triclinic AgIn2Te3I [P1, No. 1], neutral Te on the I site, 28-atom cell by hybrid DFT (HSE06) → calculated widest gap near the Fermi level 0.847 eV, calculated gap between filled and empty levels 0.288 eV, net spin moment of the cell 1 μB, largest spin moment on one atom 0.374 μB
triclinic Sn2Ge2SSe7 [P1, No. 1], Al replacing Ge (next to 6 Se), 1 in 4 by r2SCAN+D3(BJ)+SOC (remark: doubtful: it includes the strain energy of another functional's geometry) → substitution energy -1.39 eV
cubic Sr2ZrAlO6 [Fm-3m, No. 225], Sn replacing Zr, 1 in 4 by DFT (PBEsol) → density of states within about 0.4 eV of the Fermi level 0.490 states/eV per atom
tetragonal Hf2Ge [I4/mcm, No. 140], Cu replacing Ge, 1 in 8 by DFT (PBEsol) → substitution energy 1.98 eV